Within harmonic transition-state theory on optB88-vdW//rev-vdW-DF2, the decomposition of N$_2$H$_4$* to NH$_2$NH* + H* over Rh(111) in the presence of coadsorbed cyclopentadienyl (Cp) at 1.3 nm⁻² (supercell area of 1.57 nm²) (remark: the same calculation in rev-vdW-DF2 missed its lab check on clean surfaces' barriers; any barrier to entering the layer is left out) is found to have a common logarithm of the reaction probability per surface collision from the gas phase at 300 °C, layer blocking not included of 0.0.

Within harmonic transition-state theory on rev-vdW-DF2, the conversion of adsorbed CH$_3$CH$_2$I to adsorbed CH$_2$CH$_2$I plus adsorbed hydrogen on Ru(0001) covered beforehand by 1.3 COD per nm² (1.59 nm² cell, cod: 1,5-cyclooctadiene) (remark: this method missed its lab check on clean surfaces' barriers; any barrier to entering the layer is left out; the saddle is mainly another motion than the bond's breaking; may be too fast, as any rise to the separated fragments isn't counted; a reactant or product has no intact minimum; further bonds break past the saddle) is found to have a common logarithm of the reaction probability per surface collision from the gas phase at 300 °C, layer blocking not included of 0.0.